Computed values

H2O adsorbed on a full inhibitor layer of hexafluoroacetylacetone (enol) (bound by Hhfac → C5HO2F6* + ½ H2; 2.0 per nm²) on bare W(110) (1.48 nm² cell) was studied in r2SCAN+rVV10, where its shortest oxygen–tungsten distance, from the molecule to the surface equals 2.24 Å, its shortest hydrogen–fluorine distance, from the molecule to the surface equals 1.98 Å, its shortest hydrogen–oxygen distance, from the molecule to the surface equals 2.00 Å and its net molecular charge in the adsorbed state (Bader partitioning) equals 0.06 e.